Computed values

| crystal | method | remark | Schottky barrier height for electrons [eV] | Schottky barrier height for holes [eV] |
|---|---|---|---|---|
| Au(110) (Fm-3m) on Pr2O2Te(103) (I4/mmm) | r2SCAN+rVV10 with HSE06 band edges | this method failed a lab check: a barrier's change between two metals on one substrate; 4f levels left out | 1.07 | 1.18 |
| WGe2 on CdTe(001) | r2SCAN with HSE06 band edges | this method failed a lab check: a barrier's change between two contacts on one III–V crystal; this method failed a lab check: a barrier's change between two nitrides or other such compounds on Si or Ge | 0.338 | 0.905 |
| Pd(111) (Fm-3m) on CdAs2(110) (I4122) | r2SCAN+rVV10 with HSE06 band edges | this method failed a lab check: a barrier's change between two metals on one substrate | 0.208 | 0.701 |
| Ti(0001) (P63/mmc) on CuGaS2(101) (I-42d) | r2SCAN+rVV10 with HSE06 band edges | this method failed a lab check: a barrier's change between two metals on one substrate | 0.783 | 1.40 |